| Compound | System | Theory | Remark | Result |
|---|---|---|---|---|
| wet-etch step in which HF in water breaks the Ge-Si bond of the SiGe cluster model Ge(SiH$_3$)(OH)F-SiH$_3$ | 3 added explicit waters, c(etchant) = 1 mol/L, along the associative path | ωB97M-V/C-PCM//B3LYP-D4 | this method missed its lab check; in ωB97M-V/SMD it lies below a neighboring minimum, so is no barrier from that side | ΔG‡(TS1) vs. separated reactants (Ge–F formation + H transfer, 25 °C) 30.4 kJ mol⁻¹ |
| water attack on cluster-modeled SiGe (GeF$_3$-SiH$_3$) with Ge-Si bond rupture in aqueous solution | in neat water with 3 additional explicit waters, associative route | LC-ωPBE-D3(BJ)/SMD//B3LYP-D4 | this method missed its lab check | ΔG$_{TS1}$ vs. isolated reactants (Ge–O bond making plus 2 H transfers, T = 25 °C) 59.6 kJ mol⁻¹; Gibbs free energy change for forming the intermediate adduct from the separated reactants at 25 °C 14.3 kJ mol⁻¹; free energy of the second transition state (Ge–Si bond breaking and hydrogen transfer) with respect to the isolated reactants at 25 °C 186.4 kJ mol⁻¹; relative free energy of the product complex (PC) at 25 °C, with the sum of the isolated reactants set to zero -4.4 kJ mol⁻¹ |
| H2O attack on the Si–Si bond of the silicon model cluster Si(OH)$_3$–Si(OH)$_3$ in aqueous solution | in neat water with 3 additional explicit waters, associative route | ωB97M-V/C-PCM//B3LYP-D4 | this method missed its lab check; in ωB97M-V/SMD it lies below a neighboring minimum, so is no barrier from that side | ΔG$_{TS1}$ vs. isolated reactants (Si–O bond making plus 2 H transfers, T = 25 °C) 89.1 kJ mol⁻¹ |
| the aqueous cleavage of the In-O bond of In(OH)2(H2O)-OZn(OH)(H2O)2 (a cluster model of an oxide of In, Ga, Zn or Sn, such as IGZO or ITO) by oxalic acid | 3 further explicit waters, etchant at 1 mol/L, a path on which the metal first binds the new group | LC-ωPBE-D3(BJ)/SMD//B3LYP-D4 | this method missed its lab check; includes the metal's uptake of water; the metal may hold too few waters; forms with a further bridge, which can be much lower, were left out | ΔG$_{TS1}$ relative to the sum of the isolated reactants (In–O bond making, T = 25 °C) -57.2 kJ mol⁻¹; free energy of intermediate 1 (bond not yet cleaved, new ligand other than water bound to the metal) at 25 °C with respect to the separated reactants -82.5 kJ mol⁻¹; relative free energy of TS2 at 25 °C (In-O bond formation, separated reactants taken as zero) -80.0 kJ mol⁻¹; relative free energy of the bond-intact second intermediate bearing a new non-aqua ligand on the metal (25 °C, sum of isolated reactants set to zero) -110.2 kJ mol⁻¹; ΔG(TS3, In–O cleavage + H transfer) vs. separated reactants at 25 °C -63.2 kJ mol⁻¹ |
| wet-etch step in which aqueous HF$_2$⁻ breaks the Si-O bond of the SiO$_2$ cluster model SiF$_3$-OSiH$_3$ | 3 added explicit waters, c(etchant) = 1 mol/L, along the associative path | DLPNO-CCSD(T)/CBS//B3LYP-D4 plus ωB97M-V/SMD solvation | this method missed its lab check | ΔG‡(TS1) vs. separated reactants (Si–F formation + H transfer, 25 °C) 24.0 kJ mol⁻¹ |
| Si-N bond breaking by H2O (H$_3$PO$_4$-assisted, aqueous, Si3N4 cluster model Si(NH$_2$)F$_2$-N(SiH$_3$)$_2$) | 3 added explicit waters, c(etchant) = 1 mol/L, along the associative path | PBE0-D3(BJ)/SMD//B3LYP-D4 | this method missed its lab check | ΔG$_{TS1}$ relative to the sum of the isolated reactants (Si–O bond making, T = 25 °C) 34.7 kJ mol⁻¹ |
| Ga-O bond-breaking step in the aqueous HCl etching of In, Ga, Zn or Sn oxide (e.g. IGZO or ITO, modeled by the Ga(OH)$_2$(H$_2$O)-OZn(OH)(H$_2$O)$_2$ cluster) | route starting with metal binding of the new group, in 1 M pre-associated etchant with 3 extra explicit solvent waters | PBE0-D3(BJ)/SMD//B3LYP-D4 | this method missed its lab check; includes the metal's uptake of water; the metal may hold too few waters; forms with a further bridge, which can be much lower, were left out | ΔG$_{TS1}$ relative to the sum of the isolated reactants (Ga–Cl bond making, T = 25 °C) -31.4 kJ mol⁻¹; Gibbs energy with respect to the infinitely separated reactants of the intermediate with the bond intact and a new group other than water coordinated to the metal at 25 °C -40.8 kJ mol⁻¹; relative free energy of the product complex (PC) at 25 °C, with the sum of the isolated reactants set to zero -39.9 kJ mol⁻¹ |
| NH$_2$O⁻ attack on Si(SiH$_3$)F$_2$-H (a cluster representing silicon) with Si–H cleavage in water | 3 added explicit waters, c(etchant) = 1 mol/L, along the associative path | r²SCAN-D4/SMD//B3LYP-D4 | this method missed its lab check; in ωB97M-V/SMD it lies below a neighboring minimum, so is no barrier from that side | ΔG‡(TS1) vs. separated reactants (Si–O formation + H transfer, 25 °C) 16.4 kJ mol⁻¹ |
| water attack on cluster-modeled SiGe (SiH$_2$(GeH$_3$)-GeH$_3$) with Si-Ge bond rupture in aqueous solution | in neat water with 6 additional explicit waters, associative route | LC-ωPBE-D3(BJ)/SMD//B3LYP-D4 | this method missed its lab check; in ωB97M-V/SMD it lies below a neighboring minimum, so is no barrier from that side | ΔG$_{TS1}$ vs. isolated reactants (Si–O bond making plus 2 H transfers, T = 25 °C) 96.9 kJ mol⁻¹; ΔG‡ of TS3 (step with 2 H transfers) with respect to the separated reactants at 25 °C 98.6 kJ mol⁻¹ |
| aqueous oxidation of the Si-Si bond of SiF3-SiH2CH3 (a cluster model of carbon-doped silicon) by HO2⁻ | with 3 extra water molecules treated explicitly, 1 mol L⁻¹ etchant, oxidation via a multistep mechanism | DLPNO-CCSD(T)/CBS//B3LYP-D4 plus ωB97M-V/SMD solvation | this method missed its lab check; no saddle was found, so a constrained structure stands in for it | ΔG$_{TS1}$ relative to the sum of the isolated reactants (Si–O bond making, T = 25 °C) 20.9 kJ mol⁻¹ |
| the aqueous cleavage of the Si-O bond of Si(OH)3-OGe(OH)3 (a cluster model of SiGe's oxide) by H3PO4 with H3O⁺ | 3 further explicit waters, etchant at 1 mol/L, its parts already together, associative path | PBE0-D3(BJ)/SMD//B3LYP-D4 | this method missed its lab check; in ωB97M-V/SMD it lies below a neighboring minimum, so is no barrier from that side | ΔG$_{TS1}$ relative to the sum of the isolated reactants (Si–O bond making, T = 25 °C) 47.5 kJ mol⁻¹; G(TS3, Si-O breaking) − ΣG(isolated reactants) at 25 °C 57.0 kJ mol⁻¹ |
| Si–Si oxidation reaction between the HO$_2$⁻ anion and the Si(SiH$_3$)(OH)$_2$–SiH$_3$ molecular cluster model of silicon in water | microsolvated with 1 extra H2O, 1 mol·L⁻¹ etchant, oxidation in several steps | ωB97M-V/C-PCM//B3LYP-D4 | this method missed its lab check; no saddle was found, so a constrained structure stands in for it; with so few waters the separated reactants lie too high, so the etchant seems too reactive | ΔG$_{TS1}$ relative to the sum of the isolated reactants (Si–O bond making, T = 25 °C) -1.6 kJ mol⁻¹ |